Computed values

[r2SCAN meta-GGA] CoSi2 on Si(111), with segregated W: interface energy = 0.88 J/m^2
[r2SCAN meta-GGA] film of ReO₃ on 4H-SiC(0001): interface energy = -3.41 J/m^2
[r2SCAN meta-GGA] film of Nb₆C₅ on In₂AsP(001): interface energy = 0.98 J/m^2
[r2SCAN meta-GGA] film of Dy on GaP(110): interface energy = -2.97 J/m^2
[r2SCAN meta-GGA] film of CuAl on InGaP₂(110): interface energy = 0.97 J/m^2
[r2SCAN meta-GGA] ScPt on H-terminated diamond(111): interface energy = 0.06 J/m^2
[r2SCAN meta-GGA] NiBi2 on AlGaSb2(110): interface energy = 0.57 J/m^2
[r2SCAN meta-GGA] film of VPt₃ on ZnO(101̄0): interface energy = 1.20 J/m^2
[r2SCAN meta-GGA] film of WC on AlN(0001̄): interface energy = 4.23 J/m^2
[r2SCAN meta-GGA] film of PtSi on Si(110), with segregated Au: interface energy = 0.70 J/m^2
[r2SCAN meta-GGA] Tl on AlSb(110): interface energy = 0.58 J/m^2
[r2SCAN meta-GGA] film of TaC on 4H-SiC(0001̄): interface energy = 1.85 J/m^2
[r2SCAN meta-GGA] Pt3Te4 on 6H-SiC(000-1): interface energy = 0.80 J/m^2
[r2SCAN meta-GGA] NiGe on CdTe(001): interface energy = 1.15 J/m^2
[r2SCAN meta-GGA] C49-TiSi2 on Si(111), with segregated Ge: interface energy = 1.37 J/m^2
[r2SCAN meta-GGA] film of W on β-Ga₂O₃(2̄01): interface energy = 1.30 J/m^2